tetragonal Hf₈Si in No. 139 was studied in r²SCAN, where its Hf 5d projected DOS at the Fermi level (states/eV per Hf atom) equals 0.90 and its Si 3p projected DOS at the Fermi level (states/eV per Si atom) equals 0.15.